r²SCAN ΔSCF on r²SCAN+rVV10 geometries predicts that a surface Hf atom (bonded to 4 F and 4 O; 2.2 Å below the adsorbate-free surface's top heavy atom) beside intact adsorbed SiH2(NHtBu)2 on fluorinated monoclinic HfO2(-111), with 18.3 F per nm² (coverage 0.76 per nm²) (remark: its lab check passed, but had no case like this; the surface is metastable, as it has a lower form; a bond of the surface opens; less sure, as electrons probably drifted into a level that the hole pulls down; less sure for a transition metal in a compound) has a Hf 4f7/2 binding energy shift relative to the substrate peak of 0.90 eV and a final-state component of the Hf 4f7/2 CLS (referenced to the substrate line) of 0.23 eV.